Task: estimate the HSE06+BSE result for CH₃N₃O₂Se (space group P1̄, no. 2).
Answer: binding energy of the lowest direct exciton 3.100 eV and energy of the lowest bright exciton 3.167 eV

Task: estimate the DFT (PBEsol) result for ScSeS (space group P-1).
Answer: shear modulus (Hill average) 35.82 GPa, Young's modulus (Hill average) 88.89 GPa, Poisson's ratio (Hill average) 0.241, longitudinal speed of sound in a polycrystal 4.946 km/s, transverse speed of sound in a polycrystal 2.891 km/s and elastic Debye temperature 350.8 K

Task: estimate the hybrid DFT (HSE06) result for Mg2CdZnTe4 (space group P-4m2).
Answer: lattice constant a 4.521 Å, lattice constant c 12.86 Å, density 4.654 g/cm³ and mean distance to the nearest neighbour 2.756 Å

Q: What does PET-MAD-S 1.6 (machine-learned potential) give for Ag₂InAsS₄ (space group Aem2, no. 39)?
A: The energy of formation is -0.3 eV per atom.

Q: What does GFN1-xTB (tight binding) give for anti-CdI2-type Ti₂O (uniaxial strain ∥ [11̄00]: -3%)?
A: The density of states within about 0.2 eV of the Fermi level is 2.275 states/eV per atom, the mean Fermi velocity is 0.781 10⁵ m/s, the energy relative to the unstrained cell is 6.565 meV/atom and the uniaxial stress, positive in tension is -5.719 GPa.

Q: What does PET-MAD-S 1.6+D3(BJ) (machine-learned potential) give for GeBi₆Te₁₀ (space group R3̄m, no. 166) (-3.6% biaxial strain parallel to (0001))?
A: The volume is 33 Å³ per atom.

Task: estimate the OFR2 result for NbW₃Se₆Te₂ (space group P3m1, no. 156).
Answer: density of states within about 0.4 eV of the Fermi level 0.268 states/eV per atom

Task: estimate the RPA@r2SCAN result for Al₂BN₂P (space group P3m1, no. 156).
Answer: energy of formation -0.8 eV per atom